Rh2IrGa8 [C2/m] by DFT-r2SCAN -> elastic constant (C46) 8.2 GPa
NiK2P2 [Cmcm, orthorhombic] by DFT-r2SCAN -> mean Bader charge (K) 0.77 e, mean Bader charge (Ni) 0.05 e, mean Bader charge (P) -0.80 e
BiSr2Tl3O8 [R3m, rhombohedral] by DFT-r2SCAN -> electron effective mass 0.72 m_e
C21H14O5 [P-1, triclinic] by r2SCAN+rVV10 -> mean Bader basin volume (C) 9.1 Å³, mean Bader basin volume (H) 6.2 Å³, mean Bader basin volume (O) 15.4 Å³